Li3NbS2Se2 (space group Cmm2), +1.6% biaxial strain in the (100) plane, other dimensions held by hybrid DFT (HSE06) => mean nearest-neighbor separation 2.393 angstrom, d_min(Nb–first shell) 2.261 angstrom, longest Nb bond length in the first coordination shell 2.390 angstrom